First-principles data

According to HSE06 + spin-orbit coupling, conduction electrons in triclinic K₄PdP₂S₈ [P-1] has a peak thermoelectric power factor per relaxation time at 300 K of 7.0 ×10¹⁰ W/(m K² s), a peak thermoelectric power factor per relaxation time at 600 K of 7.9 ×10¹⁰ W/(m K² s) and a peak thermoelectric power factor per relaxation time at 900 K of 6.8 ×10¹⁰ W/(m K² s).

According to r2SCAN, Y6PtO12 [R-3] (at 300 K) has a wavenumber below which vibrational modes carry 50% of the heat current of 64 cm⁻¹ and a wavenumber below which vibrational modes carry 90% of the heat current of 153 cm⁻¹.

According to r2SCAN+rVV10, hexagonal lithium iodide (LiI) [P6₃mc] has a u_rms of Li along c at 298 K of 0.218 Å, a root-mean-square displacement of lithium perpendicular to the c axis at 298 K of 0.213 Å, a u_rms of I along c at 298 K of 0.191 Å and a root-mean-square displacement of iodine perpendicular to the c axis at 298 K of 0.191 Å.

At the HSE06 level, monoclinic Ga₂Ge₂O₇ [P2₁/c] shows a high-frequency dielectric constant of 3.20, a refractive index of 1.79, a birefringence Δn of 0.010, a reflectivity below the band gap of 0.080 and an electronic polarizability of 13.3 Å³ per formula unit.